First-principles data

## WGeSi (I4mm), (110) surface, 4.6 Å film
PW91 results
work function: 4.5 eV

## alpha-SnS (Pnma), sheet, 3 layers
DFT (LDA) results
ionization energy: 4.9 eV
measured: SnS (Pnma): ionisation energy = 4.71 eV (single crystal, 300 K, XPS)